Computed values

cubic intermetallic NbCo4Ni (F-43m, No. 216) was studied in HSE06, where its density of states N(E) averaged over approximately E_F ± 0.4 eV equals 0.519 states/eV per atom, its spin polarisation in the vicinity of the Fermi level equals -47.59 % and its maximum atom-resolved spin moment equals 2.106 Bohr magnetons.
Within r²SCAN, orthorhombic CuGe2As3(010) surface (Imm2, No. 44) (5.9 Å thick layer) is found to have a work function of 5.01 eV.
orthorhombic SiSn (Pnnm, No. 58) was studied in HSE06, where its lattice parameter a equals 6.006 angstrom, its cell length b equals 8.450 angstrom, its unit cell dimension c equals 4.250 angstrom, its crystal density equals 4.521 g/cm3, its ⟨d_NN⟩ equals 2.474 angstrom and its closest contact distance among atoms other than hydrogen equals 2.345 angstrom.
A sheet of BSe was studied in r2SCAN-L, where its ionization potential equals 5.70 eV.
Within HSE06, tetragonal intermetallic Ir3ZnGa2(110) surface (P4/mmm, No. 123) (8.5 Å thick layer) is found to have a density of states N(E) averaged over approximately E_F ± 0.2 eV of 0.360 states/eV per atom.
Within r²SCAN, orthorhombic rubidium copper vanadium sulfide Rb2CuVS4(010) surface (Fddd, No. 70) (9.9 Å thick layer) is found to have an ionization potential of 4.44 eV.
Sn replacing In (SnIn) (site 1 of 3) in tetragonal intermetallic Y2PdIn8 (P4/mmm, No. 123) (substitution level 1/24) was studied in r²SCAN, where its density of states N(E) averaged over approximately E_F ± 0.4 eV equals 0.344 states/eV per atom.
Ba3AlO (Pm-3m) was studied in HSE06, where its ΔH_f equals -1.09 eV atom⁻¹.